Calculated properties

BaPd (Cmcm) (axes a < c < b) was studied in PBEsol + Boltzmann transport with electron-phonon scattering (remark: the same calculation in r2SCAN missed its lab check), where its phonon-limited resistivity at 295 K (along a) equals 43.9 μΩ cm, its phonon-limited resistivity at 295 K (along b) equals 39.2 μΩ cm, its phonon-limited resistivity at 295 K (along c) equals 17.7 μΩ cm, its phonon-limited resistivity at 295 K (from the conductivity's mean over directions) equals 28.7 μΩ cm and its electron mean free path at 295 K, as ρλ over the phonon-limited resistivity equals 21.3 nm. Within RPBE + Boltzmann transport, SrNi$_{2}$Ge (P6$_{3}$/mmc) (remark: the same calculation in r2SCAN missed its lab check) is found to have a phonon-limited resistivity at 295 K (along a) of 8.55 μΩ cm, a phonon-limited resistivity at 295 K (along c) of 110 μΩ cm and a phonon-limited resistivity at 295 K (averaged over directions) of 12.3 μΩ cm. Within r²SCAN + Boltzmann transport with electron-phonon scattering, rhombohedral nickel carbide (remark: this method missed its lab check) is found to have a phonon-limited resistivity at 295 K (along a) of 33.6 μΩ cm, a phonon-limited resistivity at 295 K (along c) of 21.7 μΩ cm, a phonon-limited resistivity at 295 K (from the conductivity's mean over directions) of 28.4 μΩ cm and an electron mean free path at 295 K, as ρλ over the phonon-limited resistivity of 3.70 nm. Within RPBE + Boltzmann transport, L12 TaRh$_{3}$ (Pm$\bar{3}$m) (remark: the same calculation in r2SCAN missed its lab check) is found to have a phonon-limited resistivity at 295 K of 9.40 μΩ cm, a phonon-limited resistivity at 373 K of 12.2 μΩ cm and a phonon-limited resistivity at 673 K of 22.6 μΩ cm. Within PBEsol + Boltzmann transport with electron-phonon scattering, CsCl-type LiAg (Pm$\bar{3}$m) (remark: the same calculation in r2SCAN missed its lab check) is found to have a phonon-limited resistivity at 295 K of 7.14 μΩ cm and an electron mean free path at 295 K, as ρλ over the phonon-limited resistivity of 13.1 nm. niobium tin carbide MAX phase was studied in r²SCAN + Boltzmann transport (remark: this method missed its lab check), where its phonon-limited resistivity at 295 K (along a) equals 14.1 μΩ cm, its phonon-limited resistivity at 295 K (along c) equals 30.3 μΩ cm and its phonon-limited resistivity at 295 K (averaged over directions) equals 17.1 μΩ cm. Within RPBE + Boltzmann transport, LiRuGa$_{2}$ (Fm$\bar{3}$m) (remark: the same calculation in r2SCAN missed its lab check) is found to have a phonon-limited resistivity at 295 K of 20.7 μΩ cm, a phonon-limited resistivity at 373 K of 26.4 μΩ cm and a phonon-limited resistivity at 673 K of 48.3 μΩ cm. Within r²SCAN + Boltzmann transport, D022 HfGa$_{3}$ (remark: this method missed its lab check) is found to have a phonon-limited resistivity at 295 K (along a) of 11.1 μΩ cm, a phonon-limited resistivity at 295 K (along c) of 12.3 μΩ cm and a phonon-limited resistivity at 295 K (averaged over directions) of 11.4 μΩ cm. Within RPBE + Boltzmann transport, TiRe (Pm-3m) (remark: the same calculation in r2SCAN missed its lab check) is found to have a phonon-limited resistivity at 295 K of 6.66 μΩ cm, a phonon-limited resistivity at 373 K of 8.62 μΩ cm and a phonon-limited resistivity at 673 K of 16.1 μΩ cm. Within PBEsol + Boltzmann transport, CaF2-type cobalt disilicide (remark: the same calculation in r2SCAN missed its lab check) is found to have a phonon-limited resistivity at 295 K of 8.92 μΩ cm, a phonon-limited resistivity at 373 K of 11.9 μΩ cm and a phonon-limited resistivity at 673 K of 22.8 μΩ cm. NaTl-type lithium aluminide was studied in PBEsol + Boltzmann transport with electron-phonon scattering (remark: the same calculation in r2SCAN missed its lab check), where its phonon-limited resistivity at 295 K equals 33.8 μΩ cm and its electron mean free path at 295 K, as ρλ over the phonon-limited resistivity equals 9.08 nm. HfRuSb (F-43m) was studied in r²SCAN + Boltzmann transport with electron-phonon scattering (remark: this method missed its lab check), where its phonon-limited resistivity at 295 K equals 55.6 μΩ cm and its electron mean free path at 295 K, as ρλ over the phonon-limited resistivity equals 1.89 nm. Within PBEsol + Boltzmann transport with electron-phonon scattering, θ-CuGa$_{2}$ (remark: the same calculation in r2SCAN missed its lab check) is found to have a phonon-limited resistivity at 295 K (along a) of 6.29 μΩ cm, a phonon-limited resistivity at 295 K (along c) of 8.50 μΩ cm, a phonon-limited resistivity at 295 K (from the conductivity's mean over directions) of 6.89 μΩ cm and an electron mean free path at 295 K, as ρλ over the phonon-limited resistivity of 14.0 nm. Within PBEsol + Boltzmann transport with electron-phonon scattering, AuGa2 (Fm-3m) (remark: the same calculation in r2SCAN missed its lab check) is found to have a phonon-limited resistivity at 295 K of 9.50 μΩ cm and an electron mean free path at 295 K, as ρλ over the phonon-limited resistivity of 10.8 nm. MgAg2Cd (Fm-3m) was studied in PBEsol + Boltzmann transport (remark: the same calculation in r2SCAN missed its lab check), where its phonon-limited resistivity at 295 K equals 4.43 μΩ cm, its phonon-limited resistivity at 373 K equals 5.64 μΩ cm and its phonon-limited resistivity at 673 K equals 10.3 μΩ cm. D022 VNi3 (I4/mmm) was studied in r²SCAN + Boltzmann transport (remark: this method missed its lab check), where its phonon-limited resistivity at 295 K (along a) equals 13.7 μΩ cm, its phonon-limited resistivity at 295 K (along c) equals 12.7 μΩ cm and its phonon-limited resistivity at 295 K (averaged over directions) equals 13.3 μΩ cm.